Computed values

barium palladium arsenide (BaPd4As3) [P4/mmm] by r2SCAN => unscreened intraband plasma energy 4.20 eV, lowest of the three principal unscreened plasma energies 1.85 eV, first (lowest) plasmon energy 12.95 eV, −Re(ε)/Im(ε) at a wavelength of 633 nm 0.74, solar absorptance of an opaque sample 41 %, VLT (10 nm film) 42 %
radium nitride (RaN) [C2/m] by r2SCAN+rVV10 => formation energy per atom -0.5 eV/atom